tetragonal GaAg₂BaSe₄ in #121 by r2SCAN meta-GGA -> average DOS within approximately ±0.2 eV of the Fermi level 0.379 states/eV per atom